Calculated properties

Sn$_3$Ge$_2$ (Imm2, No. 44), under an applied pressure of 1 GPa by DFT (r2SCAN) => maximum distance from Sn to its first-shell neighbors 2.782 angstrom, volumetric change -1.856 %